[r2SCAN+rVV10] triclinic C16H16N4O3 (#2): average atomic basin volume of carbon from Bader analysis = 9.6 Å3, average atomic basin volume of hydrogen from Bader analysis = 5.9 Å3, average atomic basin volume of oxygen from Bader analysis = 16.8 Å3, average atomic basin volume of nitrogen from Bader analysis = 15.3 Å3
[r2SCAN+rVV10] C14H13NO4S (P-1): average atomic basin volume of carbon from Bader analysis = 10.3 Å3, average atomic basin volume of hydrogen from Bader analysis = 6.0 Å3, average atomic basin volume of oxygen from Bader analysis = 17.3 Å3, average atomic basin volume of nitrogen from Bader analysis = 13.7 Å3, average atomic basin volume of sulfur from Bader analysis = 5.8 Å3
[r²SCAN] La3Ni4Cu2 (C2/m): average atomic basin volume of lanthanum from Bader analysis = 22.6 Å3, average atomic basin volume of nickel from Bader analysis = 16.5 Å3, average atomic basin volume of copper from Bader analysis = 16.8 Å3
[r²SCAN] orthorhombic Sr3Si4 (#71): average atomic basin volume of strontium from Bader analysis = 20.8 Å3, average atomic basin volume of silicon from Bader analysis = 29.0 Å3
[r2SCAN+rVV10] triclinic C19H14FNO2 (#2): average atomic basin volume of carbon from Bader analysis = 10.3 Å3, average atomic basin volume of hydrogen from Bader analysis = 6.2 Å3, average atomic basin volume of oxygen from Bader analysis = 17.9 Å3, average atomic basin volume of nitrogen from Bader analysis = 11.4 Å3, average atomic basin volume of fluorine from Bader analysis = 16.1 Å3
[r²SCAN] tetragonal SrAuGa6 (#123): average atomic basin volume of strontium from Bader analysis = 19.4 Å3, average atomic basin volume of gold from Bader analysis = 23.9 Å3, average atomic basin volume of gallium from Bader analysis = 19.6 Å3
[r²SCAN] hexagonal Zr5Sb3S (#193): average atomic basin volume of zirconium from Bader analysis = 16.1 Å3, average atomic basin volume of antimony from Bader analysis = 29.6 Å3, average atomic basin volume of sulfur from Bader analysis = 19.4 Å3
[r2SCAN+rVV10] monoclinic Ag3RuBr7 (#8): average atomic basin volume of silver from Bader analysis = 22.0 Å3, average atomic basin volume of ruthenium from Bader analysis = 14.2 Å3, average atomic basin volume of bromine from Bader analysis = 29.9 Å3
[r²SCAN] orthorhombic Ag4Au3In (#71): average atomic basin volume of silver from Bader analysis = 16.5 Å3, average atomic basin volume of gold from Bader analysis = 20.2 Å3, average atomic basin volume of indium from Bader analysis = 16.1 Å3
[r²SCAN] orthorhombic Ti2PdC (#63): average atomic basin volume of titanium from Bader analysis = 9.5 Å3, average atomic basin volume of palladium from Bader analysis = 20.4 Å3, average atomic basin volume of carbon from Bader analysis = 12.9 Å3
[r²SCAN] tetragonal Fe2MnSn (#107): average atomic basin volume of iron from Bader analysis = 13.4 Å3, average atomic basin volume of manganese from Bader analysis = 12.5 Å3, average atomic basin volume of tin from Bader analysis = 19.2 Å3
[r²SCAN] monoclinic Tl2RhF8 (#12): average atomic basin volume of thallium from Bader analysis = 16.4 Å3, average atomic basin volume of rhodium from Bader analysis = 11.8 Å3, average atomic basin volume of fluorine from Bader analysis = 13.4 Å3
[r2SCAN+rVV10] Rb6OsP4 (P63mc): average atomic basin volume of rubidium from Bader analysis = 32.4 Å3, average atomic basin volume of osmium from Bader analysis = 21.4 Å3, average atomic basin volume of phosphorus from Bader analysis = 40.3 Å3
[r²SCAN] VCo2Pt6 (Fmmm): average atomic basin volume of vanadium from Bader analysis = 8.7 Å3, average atomic basin volume of cobalt from Bader analysis = 9.9 Å3, average atomic basin volume of platinum from Bader analysis = 16.5 Å3
[r²SCAN] tetragonal La2Pd5Cu2Ag (#127): average atomic basin volume of lanthanum from Bader analysis = 19.8 Å3, average atomic basin volume of palladium from Bader analysis = 19.1 Å3, average atomic basin volume of copper from Bader analysis = 12.5 Å3, average atomic basin volume of silver from Bader analysis = 18.9 Å3
[r²SCAN] Tl3InF6 (Fm-3m): average atomic basin volume of thallium from Bader analysis = 30.7 Å3, average atomic basin volume of indium from Bader analysis = 10.9 Å3, average atomic basin volume of fluorine from Bader analysis = 16.4 Å3
[r²SCAN] monoclinic Sc3PtGe3 (#12): average atomic basin volume of scandium from Bader analysis = 11.8 Å3, average atomic basin volume of platinum from Bader analysis = 24.1 Å3, average atomic basin volume of germanium from Bader analysis = 23.3 Å3
[r²SCAN] monoclinic La3Zn4Si2 (#12): average atomic basin volume of lanthanum from Bader analysis = 23.6 Å3, average atomic basin volume of zinc from Bader analysis = 20.5 Å3, average atomic basin volume of silicon from Bader analysis = 26.4 Å3
[r²SCAN] hexagonal Hf9Mo4S (#194): average atomic basin volume of hafnium from Bader analysis = 18.6 Å3, average atomic basin volume of molybdenum from Bader analysis = 21.8 Å3, average atomic basin volume of sulfur from Bader analysis = 21.5 Å3
[r²SCAN] Y2Cu16Zn (R3m): average atomic basin volume of yttrium from Bader analysis = 15.0 Å3, average atomic basin volume of copper from Bader analysis = 13.4 Å3, average atomic basin volume of zinc from Bader analysis = 13.1 Å3
[r2SCAN+U] rhombohedral La7Mo7O30 (#148): average atomic basin volume of lanthanum from Bader analysis = 17.5 Å3, average atomic basin volume of molybdenum from Bader analysis = 9.2 Å3, average atomic basin volume of oxygen from Bader analysis = 13.1 Å3
[r²SCAN] orthorhombic Au5Al4 (#71): average atomic basin volume of gold from Bader analysis = 24.0 Å3, average atomic basin volume of aluminum from Bader analysis = 7.2 Å3
[r²SCAN] orthorhombic Sr2IrCuAl4 (#38): average atomic basin volume of strontium from Bader analysis = 20.4 Å3, average atomic basin volume of iridium from Bader analysis = 40.7 Å3, average atomic basin volume of copper from Bader analysis = 27.8 Å3, average atomic basin volume of aluminum from Bader analysis = 16.3 Å3
[r²SCAN] V2CoIr9 (P4/mmm): average atomic basin volume of vanadium from Bader analysis = 8.3 Å3, average atomic basin volume of cobalt from Bader analysis = 9.5 Å3, average atomic basin volume of iridium from Bader analysis = 15.4 Å3